DFT results

When ramsdellite-type TiO2 (101) is calculated with r2SCAN, the surface energy per unit area is 0.66 J/m². Measurements on TiO2 (rutile, P42/mnm) find a mean surface energy of 2.2 J/m² (surface enthalpy).

We ran r2SCAN on hexagonal Si4O7Te (space group No. 190) and found that its calculated density is 2.34 g/cm^3, its decomposition energy (negative if stable) is 65 meV atom⁻¹ and its cohesive energy (E_coh) is 5.99 eV/atom.

When monoclinic Lu5CdSc5SiO18 (space group No. 7) is calculated with r2SCAN0, the computed electronic band gap is 6.03 eV.

When trigonal Ti4Al2C3 (0001) (space group No. 164) (slab: large) is calculated with the study of adsorption in BEEF-vdW (on RPBE's structures), the BEEF-vdW ensemble spread of the H* binding energy is 0.13 eV, the BEEF-vdW ensemble spread of the N* binding energy is 0.44 eV and the BEEF-vdW error estimate for the adsorption energy of hydrogen relative to that of nitrogen is 0.34 eV.